First-principles data

| Formula | Space group | Method | Mass density [g/cm³] | Decomposition energy ΔEd (compound minus competing phases) [meV/atom] | Cohesive energy of the solid [eV per atom] | Density of states at the Fermi level [per eV per atom] |
|---|---|---|---|---|---|---|
| tetragonal Zr3As | I-4, no. 82 | r²SCAN | 6.94 | 16 | 5.80 | 0.52 |